DFT results

According to DFT (PBEsol), BaMgSn [P4/nmm, tetragonal] has a room-temperature resistivity of 65 μΩ-cm. According to at 0 K, r2SCAN+rVV10, Hg2IBr3 [C2, monoclinic] has a maximum clamped Pockels coefficient r^S of 46.02 pm/V, a max. n³r^S of 444.7 pm/V and a clamped n³r/ε in the optimal direction (ε parallel to the applied field) of 21.56 pm/V.